First-principles data

The band of the rock of CH3 bonded to Si (mixed with the motion of the slab's own bonds; antisymmetric Si-C stretch of CH3 bonded to Si; the 3rd highest in wavenumber of 3 such; one mode per cell) at the reacting site after the step O-H* + O-SiMe2(NMe2)* → (O)2SiMe2* + HNMe2 (earlier: SiMe2(NMe2)2 binds at O-H and loses NMe2 as HNMe2) on amorphous SiO2 with 4.1 OH per nm² (1.5 nm² cell) was studied in r²SCAN+rVV10 (remark: one small patch, and a learned potential made the glass; the product may have lower forms; less sure, as it couples to atoms that were held), where its share of the assigned vibration in the band equals 44 %.
The band of the rock of CH3 bonded to Si (the 2nd highest in wavenumber of 3 such; 2 modes per cell) at the reacting site after the step O-H* + SiMe3(NMe2) → O-SiMe3* + HNMe2 on hydroxylated MgO(111), with 13.1 bridging OH per nm² (0.9 nm² supercell) was studied in r²SCAN+rVV10 (remark: the product may have lower forms), where its share of the assigned vibration in the band equals 74 %.
The band of the twist of CH2 bonded to C and N (the higher in wavenumber of 2 such; 2 modes per cell) at the reacting site after the step O-H* + Hf(NEtMe)4 → O-Hf(NEtMe)3* + HNEtMe on Si(100)-2×1 saturated with one OH and one H per dimer (OH groups aligned on one side of the row) (1.2 nm² supercell) was studied in r²SCAN+rVV10 (remark: the product may have lower forms), where its share of the assigned vibration in the band equals 60 %.
Within r²SCAN+rVV10, the band of the twist of NH2 bonded to two Si (mixed with the Mo-N stretch of N bonded to Mo and Si; one mode per cell) at the reacting site before the step N-MoF5* + N2H4 → N-MoF4(NHNH2)* + HF (earlier: MoF6 binds at N-H and loses F as HF; one surface proton had also moved) on β-Si3N4(0001) surface terminated with 6.0 NH2 and 6.0 NH per nm² (1.5 nm² supercell) is found to have a share of the assigned vibration in the band of 59 %.